First-principles data

compound  case  functional  remark  result
Mo(cyclo[C(CHCH3)CHCHCHCHCH])(PhEt) adsorbed on Mo(321)  PhEt: ethylbenzene  optB88-vdW//rev-vdW-DF2  the same calculation in rev-vdW-DF2 missed its lab check; close to its periodic image, so may depend on the cell's size  formation energy E_f with respect to solid molybdenum and gaseous CH4 and H2 10.81 eV
Ni(cyclo[C(CHCH3)CHCHCHCH])(EtCp) adsorbed on Ni(111)  -  RPBE//rev-vdW-DF2  the same calculation in rev-vdW-DF2 missed its lab check  formation energy E_f with respect to solid nickel and gaseous CH4 and H2 17.44 eV
SiClI2 adsorbed on Si-terminated Mo3Si(110)  -  r2SCAN+rVV10//rev-vdW-DF2  the same calculation in rev-vdW-DF2 missed its lab check  formation energy with HCl(g), SiH4(g), HI(g) and H2(g) as reference species -4.30 eV
one added water molecule (whole or as two hydroxyls) in amorphous In-Ga oxide (In:Ga = 1:2)  mean over sites beside voids, Fermi level at the conduction band minimum, against water vapour  HISS  a learned potential made the glass; not checked against measurements, and a related check on crystals missed; without dispersion  formation energy (charge 0, as two hydroxyls) -0.87 eV; formation energy (charge 0, as a whole molecule) -0.07 eV
V_O defect in the interface region of a-Al2O3 on a-InGa3Zn2O8  at a depth of 3.1 Å in amorphous Al2O3 from interface 2, 3-fold coordinated by Al, E_F = E_VBM of a-InGa3Zn2O8, relative to molecular O2  r2SCAN  one site in one model; not checked against measurements  formation energy (q = +1) 3.32 eV; formation energy (q = 0) 6.06 eV
CFC(O)O adsorbed on Ru(0001)  -  r2SCAN+rVV10//rev-vdW-DF2  the same calculation in rev-vdW-DF2 missed its lab check  formation energy with H2O(g), CH4(g), HF(g) and H2(g) as reference species 3.80 eV
CH2 adsorbed on the (111) facet of CoSi2 with Si as the terminating layer  -  r2SCAN+rVV10//rev-vdW-DF2  the same calculation in rev-vdW-DF2 missed its lab check  formation energy relative to CH4(g) and H2(g) 0.76 eV
an O vacancy near the interface of amorphous HfO2 on amorphous InGaZnO4  0.8 Å into the amorphous HfO2 from interface 1, at a site bonded to 1 Ga + 2 Hf + 1 Zn, Fermi level at the VBM of amorphous InGaZnO4, against O2 molecules  HISS  one site in one model; a nearby site is lower; a lower state of another sort isn't counted; includes a wider rearrangement of the stack; not converged with the cell's size; a lower structure may be missing; not checked against measurements  formation energy (q = +2) -5.08 eV